Li3(B2H7)(BH4)2 (P1, No. 1); r2SCAN meta-GGA; theoretical band gap 6.5 eV
Ga2HfO5 (P2_1/c, No. 14); r2SCAN meta-GGA; theoretical band gap 4.0 eV
Bi2ZnTiO6 (P312, No. 149); r²SCAN+D4; theoretical band gap 2.5 eV
Cu4HgS3 (Amm2, No. 38); HSEsol; theoretical band gap 0.9 eV
CrWO4 (C2/m, No. 12); HSE06 hybrid DFT; theoretical band gap 1.8 eV
KAuO2 (Pmmm, No. 47); HSE06 hybrid DFT; theoretical band gap 2.9 eV
ScTi3N5 (Cm, No. 8); r2SCAN meta-GGA; theoretical band gap 0.7 eV
Hf6FeSb2 (P-62m, No. 189); r2SCAN meta-GGA; theoretical band gap 0.0 eV